With DD-RSH-CAM, we obtain for CuBa4NaC2O10 in I-42m a calculated lowest direct band-gap energy E_dir of 5.732 eV.
Calculations on ordered Hg0.5Cd0.5Se0.5Te0.5 in I212121 with HSE06 yield a calculated lowest direct band-gap energy E_dir of 0.562 eV.
With HSE06+D3(BJ), we obtain for Sc2S3 in P-3m1 a calculated lowest direct band-gap energy E_dir of 3.333 eV. When Sc2S3 (Fddd) is measured, the band gap is 2.8 eV.
With PBEsol, we obtain for ZnLiCsSe2 in I-4m2 a calculated lowest direct band-gap energy E_dir of 1.967 eV.
Calculations on In4Ga3P3As4 in R3m (-1.5% uniaxial strain along [0001]) with LDA (remark: doubtful: the gap is so narrow that the bands may be crossed or inverted) yield a calculated lowest direct band-gap energy E_dir of 0.025 eV.
With GLLB-SC, we obtain for BaSr3S4 in P4/mmm a calculated lowest direct band-gap energy E_dir of 4.653 eV.
With vdW-DF3-opt2, we obtain for GaZnRbBr6 in P312 a calculated lowest direct band-gap energy E_dir of 2.296 eV.
Calculations on ordered Cd2Sn0.5Ge0.5O4 in C2/m (+1% biaxial strain parallel to (010)) with HSE06 yield a calculated lowest direct band-gap energy E_dir of 1.878 eV, an E_strain of 1.790 meV atom⁻¹ and an average in-plane stress (tensile positive) of 2.159 GPa.
Calculations on TiN2O6F2 in P-3 with rVV10 yield a calculated lowest direct band-gap energy E_dir of 2.515 eV.
With HSE06, we obtain for KInO2 in R3m a calculated lowest direct band-gap energy E_dir of 3.783 eV.
Calculations on CuAlGaS3Br in Cm with r²SCAN yield a calculated lowest direct band-gap energy E_dir of 1.536 eV.
Calculations on TiSiC2 in R3m with WC yield a calculated lowest direct band-gap energy E_dir of 1.342 eV.